γ-trititanium pentaoxide, Be on the O site (site 1 of 3), 1 in every 20 substituted | r2SCAN+rVV10 (remark: doubtful: it includes the strain energy of another functional's geometry) | substitution energy E_sub: 6.4 eV
CF2N2Sr2 (P-3m1, trigonal), S on the F site, 1 in every 8 substituted | r²SCAN | lattice parameter along the a axis: 4.109 Å | lattice parameter c: 8.508 Å | ⟨dNN⟩ (dopant site, 10-fold coordination): 2.989 Å | per-atom volume change ΔV/V0: 5.763 %
SnGe2Si5 (P-42m) | r²SCAN | atomic volume: 22 Å³/atom
IrN2 (P21/c) | DD-r2SCANH | calculated largest spacing between adjacent energy levels near the Fermi level: 0.802 eV | calculated energy gap between occupied and unoccupied states: 0.802 eV
Hf2ZnC (Cmcm), (001) surface, 4.5 Å film | PET-MAD-S 1.6 (machine-learned potential) | γ_surf: 1.9 J m-2
ordered Mg2.5Zn0.5In (C2/m, monoclinic) | LDA | DOS near EF (about ±0.4 eV): 0.367 states/eV per atom
Ga3RhSc2(10-10) surface (P63/mmc, hexagonal), 4.5 Å thick | GGA-PBEsol | calculated band-gap energy: 0.0 eV
As2B4PSb (R3m, rhombohedral) | r²SCAN | atomic volume: 14 Å³/atom
Ge4Si11C (Cm), neutral Ge vacancy (site 2 of 4), 32-atom cell | MS0 | DOS near EF (about ±0.4 eV): 0.135 states/eV per atom
ordered InP0.375As0.625 (P3m1, trigonal) | HSE03 | calculated largest spacing between adjacent energy levels near the Fermi level: 0.517 eV | calculated energy gap between occupied and unoccupied states: 0.517 eV
In5P4Sb (Imm2) | GGA-PBEsol | compression modulus: 60 GPa
ordered Ca2Pb3As3O12Br0.5Cl0.5 (P-3, trigonal) | HSE | formation energy from the elements: -1.8 eV/atom
Fe5Ir(101) surface (P4/mmm, tetragonal), 10.7 Å thick | GGA-PBEsol | workfunction: 4.3 eV
ordered Mg0.2Cd0.8Se0.4Te0.6 (Cm, monoclinic) | HSE | lattice parameter along the a axis: 14.93 Å | length of lattice vector b: 4.511 Å | lattice parameter c: 11.03 Å | calculated density: 5.221 g/cm³ | nearest-neighbor distance averaged over all atoms: 2.692 Å | angle β between the conventional lattice vectors a and c: 119.7 °
MnCo2Ge (Fm-3m), Pt substituting for Mn, 1 in 8 | GGA-PBEsol (remark: doubtful: the average over energy may be far from the value at the Fermi level itself, and can even change the other way) | DOS near EF (about ±0.4 eV): 0.477 states/eV per atom | spin polarisation in the vicinity of the Fermi level: 24.93 %
Ba2LaRuS6 (Fm-3m, cubic) | PBEsol+DMFT (remark: not the ground state) | largest long-lived d-shell local moment in the paramagnetic state: 2.000 Bohr magnetons | max. d-shell μ_inst: 2.403 Bohr magnetons
NbPt6Sn (P4/mmm), neutral Pt vacancy (next to 4 Nb and 8 Pt), 32-atom cell, from the pure elements | r²SCAN | formation enthalpy: 1.4 eV
AsNbSc (P4/nmm, tetragonal), Zr on the Sc site, 1 in every 8 substituted | optB88-vdW | DOS near EF (about ±0.4 eV): 0.597 states/eV per atom
Ag2Al2Ba(100) surface (P4/nmm, tetragonal), 9.2 Å thick | r2SCAN+SOC | workfunction: 3.3 eV
Pd10TaV (C2/m, monoclinic) | SevenNet-0 (machine-learned potential) | compression modulus: 170 GPa
C3Mo2Ta2 (C2/m, monoclinic) | OFR2 (remark: doubtful: it includes the strain energy of another functional's geometry) | formation energy from the elements: -0.4 eV/atom
Ag2Pd5 (C2/c, monoclinic) | EAM (force field) | Hill shear modulus: 42.17 GPa | Hill Young's modulus EH: 116.5 GPa | Poisson's ratio (Voigt–Reuss–Hill average): 0.382 | polycrystalline longitudinal sound velocity: 4.368 km s⁻¹ | S-wave velocity of the polycrystalline material: 1.910 km s⁻¹ | Debye temperature ΘD from the average sound velocity: 258.4 K
ordered InP0.75As0.25(11-20) surface (P3m1, trigonal), 8.4 Å thick | HISS (remark: doubtful: it includes the strain energy of another functional's geometry) | γ_surf: 0.6 J m-2
BaCoO6SrU (F-43m, cubic) | MACE-MPA-0 (machine-learned potential) | compression modulus: 104 GPa
zinc-blende ZnS (F-43m), Te substituting for Zn, 1 in 16 | HSE | calculated largest spacing between adjacent energy levels near the Fermi level: 2.249 eV | calculated energy gap between occupied and unoccupied states: 2.249 eV; vs experiment: undoped ZnS (zincblende, F-43m): band gap = 3.54 eV (300 K, direct)
BiNaSr (P-62m, hexagonal) | HSE | calculated band-gap energy: 0.7 eV
Ga2N4SnZn (Pmm2, orthorhombic), neutral missing Ga atom, cell size N_atoms = 32 | GGA-PBEsol (remark: doubtful: the moment doesn't fit the electron count, so bands are partly filled on this k-mesh) | net μ_spin per cell: 2.107 Bohr magnetons | largest local magnetic moment (spin contribution): 0.625 Bohr magnetons
C3Si2Ta(110) surface (Cmc21, orthorhombic), 4.9 Å thick | r²SCAN | γ_surf: 2.4 J m-2
Ge3Mo12Pt (Pmmm, orthorhombic), Sn on the Ge site (site 2 of 2), 1 in every 6 substituted | OFR2 (remark: doubtful: it includes the strain energy of another functional's geometry) | substitution energy E_sub: 0.9 eV
ordered BaZr0.5Ti0.5N2 (P4mm, tetragonal), O on the N site (next to 1 Zr), 1 in every 16 substituted | PBEsol+U | calculated energy gap between occupied and unoccupied states: 0.000 eV
HfSbTi (P4/nmm, tetragonal), neutral missing Hf atom, 24-atom supercell, referenced to the pure elements | LDA (remark: doubtful: it includes the strain energy of another functional's geometry) | formation enthalpy: 2.1 eV
S8Sn3Ta (P-3m1, trigonal), neutral missing S atom (site 1 of 4), cell size N_atoms = 36 | SG4 | DOS near EF (about ±0.4 eV): 0.179 states/eV per atom